First-principles data

At the PET-MAD-S 1.6 (machine-learned potential) level, ordered Sn0.625Si0.125Ge0.25 (space group Cm) shows a mixing enthalpy with respect to C2/m Si3Ge and C2/m Sn3Ge of 31.09 meV/atom.